Computed values

Crystal; Space group; Case; Functional; Remark; Result
AsGa3InN3; Cm; (0 1 0) facet, 8.7 Å film; MACE-MPA-0 (machine-learned potential); -; surface formation energy 0.4 J/m²
C4Nb3Ta; Pm-3m; -; optB88-vdW; -; near-Fermi-level density of states (DOS, window half-width ≈ 0.4 eV) 0.366 states/eV per atom
Co4Fe5Ni; P4/m; -; DFT (PBEsol); -; "C13 199.8 GPa; C33 251.3 GPa; C44 146.3 GPa; maximum local spin moment 2.747 μB; polycrystalline Poisson's ratio ν (Hill average) 0.344; isotropic aggregate VP 6.041 km s⁻¹"
rock-salt TiN; Fm-3m; Ni substituting for Ti, 1 in 16; AM05; doubtful: it includes the strain energy of another functional's geometry; ΔE_sub 5.1 eV